We ran r2SCAN on a Sb-for-Ge substitution (Sb_Ge) in α-cristobalite GeO2 (P41212, tetragonal) (substituted fraction x = 1/8) (remark: doubtful) and found that its substitution energy is 2.51 eV.
We ran PBEsol on a Nb-for-vanadium substitution (Nb_V) in tetragonal Ta5VSn2 (P-4m2, tetragonal) (substituted fraction x = 1/4) and found that its substitution energy is -0.34 eV.
When a Br-for-Cl substitution (Br_Cl) (site 2 of 2) in rhombohedral RbYIn2Cl6 (R3, rhombohedral) (substituted fraction x = 1/24) is calculated with MS-PBEl (remark: doubtful: it includes the strain energy of another functional's geometry), the substitution energy is 0.40 eV.
We ran r2SCAN on a Ru-for-Pt substitution (Ru_Pt) (11-fold site) in trigonal Pt2Si (P31m, trigonal) (substituted fraction x = 1/18) and found that its substitution energy is 0.47 eV.
When Li substituting for Zn in Zr2Cu2Zn (P4/mbm) (1 in 6) is calculated with PET-OMat-S (machine-learned potential), the substitution energy is 0.88 eV.
We ran LDA on a Si-for-Mo substitution (Si_Mo) in monoclinic BaMoO4 (C2/c, monoclinic) (substituted fraction x = 1/4) (remark: doubtful: it includes the strain energy of another functional's geometry) and found that its substitution energy is 3.14 eV.
When a Hf-for-Zr substitution (Hf_Zr) in rhombohedral YZrN2 (R-3m, rhombohedral) (substituted fraction x = 1/7) is calculated with r2SCAN+SOC (remark: doubtful: it includes the strain energy of another functional's geometry), the substitution energy is 0.00 eV.
We ran LDA on Cs substituting for Rb (site 1 of 2) in Rb2Mo3As3 (P-6m2) (1 in 8) (remark: doubtful: it includes the strain energy of another functional's geometry) and found that its substitution energy is -0.12 eV.
When a Pt-for-Ni substitution (Pt_Ni) in tetragonal TiNiAl5 (P4/mmm, tetragonal) (substituted fraction x = 1/4) is calculated with r2SCAN, the substitution energy is -0.91 eV.
We ran MACE-MPA-0 (machine-learned potential) on a Br-for-Cl substitution (Br_Cl) in a sheet of TlOCl (substituted fraction x = 1/8) and found that its substitution energy is 0.20 eV.
When a Sn-for-P substitution (Sn_P) (site 2 of 4) in orthorhombic Ga6AlP4As3 (Imm2, orthorhombic) (substituted fraction x = 1/8) is calculated with PBEsol (remark: doubtful), the substitution energy is 1.74 eV.
When a Hg-for-In substitution (Hg_In) in tetragonal Mg9AgIn2 (P4/mmm, tetragonal) (substituted fraction x = 1/8) is calculated with PBEsol, the substitution energy is -0.27 eV.
When a La-for-Ba substitution (La_Ba) in hexagonal BaPtBi (P-6m2, hexagonal) (substituted fraction x = 1/8) is calculated with HSE06 (remark: doubtful), the substitution energy is -0.55 eV.
When a Sn-for-vanadium substitution (Sn_V) in monoclinic MgCo2V2O8 (C2/m, monoclinic) (substituted fraction x = 1/4) is calculated with PBEsol, the substitution energy is 4.16 eV.
We ran MS0 on a Cl-for-S substitution (Cl_S) (site 3 of 3) in trigonal HfZrS3Te (P-3m1, trigonal) (substituted fraction x = 1/18) (remark: doubtful: it includes the strain energy of another functional's geometry) and found that its substitution energy is 0.03 eV.
When a Fe-for-Co substitution (Fe_Co) in cubic TaRuCoAl (F-43m, cubic) (substituted fraction x = 1/8) is calculated with PBEsol, the substitution energy is -0.19 eV.
When a Bi-for-Hf substitution (Bi_Hf) (site 2 of 3) in monoclinic Hf3TiS8 (P2, monoclinic) (substituted fraction x = 1/6) is calculated with PBEsol, the substitution energy is 4.48 eV.
We ran PET-OMAD-S (machine-learned potential) on a La-for-Ba substitution (La_Ba) in cubic perovskite BaMoO3 (substituted fraction x = 1/8) and found that its substitution energy is 1.37 eV.
When a Re-for-W substitution (Re_W) in hexagonal HfWRuC (P-6m2, hexagonal) (substituted fraction x = 1/8) is calculated with r2SCAN, the substitution energy is 0.45 eV.
When As substituting for Se (site 3 of 5) in HfZr2SSe5 (P3m1) (1 in 20) is calculated with SevenNet-l3i5 (machine-learned potential) (remark: doubtful: it includes the strain energy of another functional's geometry), the substitution energy is 1.88 eV.
When an Al-for-Ge substitution (Al_Ge) (site 1 of 8) in monoclinic TaNb2MoGe8 (Pm, monoclinic) (substituted fraction x = 1/16) is calculated with PET-OMAD-S (machine-learned potential), the substitution energy is 0.51 eV.
We ran PET-OMat-S (machine-learned potential) on a Te-for-Se substitution (Te_Se) (4-fold site) in tetragonal Rh4InSe8 (I-4m2, tetragonal) (substituted fraction x = 1/16) and found that its substitution energy is 0.32 eV.
When a Cd-for-Al substitution (Cd_Al) in tetragonal MgAg6Al (P4/mmm, tetragonal) (substituted fraction x = 1/4) is calculated with LDA (remark: doubtful: it includes the strain energy of another functional's geometry), the substitution energy is 0.23 eV.
When a Pd-for-Ag substitution (Pd_Ag) (next to 8 Ag and 4 Ga) in tetragonal Ag6GaSn (P4/mmm, tetragonal) (substituted fraction x = 1/24) is calculated with r2SCAN (remark: doubtful), the substitution energy is -0.66 eV.